Formula, Case, Method, Remark, Result
chlorine-terminated rutile TiO2 (110) facet with 2.6 bridging and 2.6 singly coordinated Cl per nm², "etch step *TiCl2 + *O + HF(g) + H2O(g) → *TiCl2-F + *O-H + H2O(g), where F is shared with Ti (HF splitting its H-F bond over TiCl2 and O, with H2O as the proton's relay), reactant geometry around one Ti of the site: r(Ti-O) = 1.83, 1.84, 1.96, 2.01 Å, r(Ti-Cl) = 2.47, 2.50 Å, in-plane cell area 1.15 nm²", HSE06-D3(BJ)//r2SCAN+rVV10, not checked against measurements; includes the strain of a crowded layer; other bonds change too; sensitive to the slab's thickness; the product isn't quite the equation's, "energy of the separated products relative to the separated reactants -0.44 eV; final-state energy before desorption, relative to the separated reactants -1.27 eV; E_des(product) 0.82 eV"
elementary step CH3C(CH)CH3* → CH3C(C)CH3* + H* at the Al/Ru-terminated (110) surface of RuAl, -, RPBE//rev-vdW-DF2, not checked against measurements, ΔE of reaction with adsorbates at infinite separation -0.52 eV
reaction AlH2(iPr-amd)* → AlH(iPr-amd)* + H* on Co(0001), "iPr-amd: N,N'-diisopropylacetamidinate", rev-vdW-DF2, this method puts whole depositions too far uphill, ΔE of reaction with adsorbates at infinite separation -0.01 eV
reaction CHC* → CH* + C* on Sc/Si-terminated ScSi(010) (axes c < a < b), -, RPBE//rev-vdW-DF2, not checked against measurements, ΔE of reaction with adsorbates at infinite separation 0.80 eV
amorphous SiO2 with 4.1 × 10¹⁴ OH groups/cm², "reaction O-H* + O-SiMe(OMe)2* → (O)2SiMe(OMe)* + MeOH (later ligand exchange; following O-H* + SiMe(OMe)3 → O-SiMe(OMe)2* + MeOH; the grafted Si is bonded to one O of the surface), in-plane supercell area of 1.45 nm²", RPBE//r2SCAN+rVV10, not checked against measurements; one patch of a glass that a learned potential made, "energy of the separated products relative to the initial state 0.29 eV; E_adsorbed products − E_reactants, before desorption 0.19 eV; ΔE_des (gaseous product) 0.10 eV"
Al3O3N (amorphous), "reaction Al-O + HBr → Al-Br + H-O of one molecule with one Al-O bond, single representative site, d(Al–O) = 1.84 Å, attacked Al coordination: 4 O + 1 N, leaving O coordination: 3 Al, ∠Al–O–Al = 95° and 122° to the breaking bond", rev-vdW-DF2 on r2SCAN+rVV10 geometries, the same calculation in r2SCAN+rVV10 missed its lab check on reaction energies; a learned potential made the glass; other bonds change too; the search is unsure in glasses with a metal; the attacked bond doesn't fully break, ΔE_r with respect to the isolated gas molecule and the empty glass host (exothermic if < 0) 3.48 eV
"Ge(111), with one H on each top Ge atom", "etch step (*Ge)GeH3 + *Ge-H → *Ge + *Ge + GeH4(g) (GeH4 leaving, with a neighbour's H; once the site has reacted with 2 H2), 1.25 nm² cell", HSE06-D3(BJ)//r2SCAN+rVV10, not checked against measurements; may include the relief of strain in an etched pit, "reaction energy, products adsorbed (before desorption) 0.95 eV"
HCO* → CO* + H* on the Al-terminated NiAl(100) surface, -, optB88-vdW//rev-vdW-DF2, not checked against measurements, ΔE of reaction with adsorbates at infinite separation 0.57 eV